{"formula": "TaC", "sg": "#225", "case": "in shear on (111) along [11-2], other stresses relaxed", "xc": "DFT-r2SCAN", "remark": "past the first instability in r2SCAN", "shortest Ta-C distance (among the unstrained crystal's neighbours, at the highest stress) [Å]": 1.99, "longest Ta-C distance (among the unstrained crystal's neighbours, at the highest stress) [Å]": 2.64}